bare Ir(111), surface Ir atom (bonded to 9 Ir, and to Ga of the adsorbate; level with the adsorbate-free surface's top heavy atom; one of 2 alike) beside reacted GaCl3 (split into Cl2Ga (on Ir) and Cl (on Ir)), coverage 0.98 per nm²; PBEsol ΔSCF on r2SCAN+rVV10 geometries (remark: its lab check passed, but had no case like this; other products may be lower); Ir 4f7/2 binding energy (referenced to the Fermi level, calibrated to one measured line): 60.27 eV; Ir 4f7/2 chemical shift referenced to the substrate's own Ir 4f7/2 line: -0.53 eV